Simulation summary

AuCuPtTi in No. 119; DFT-LDA; total magnetic moment per atom 0.00 μ_B/atom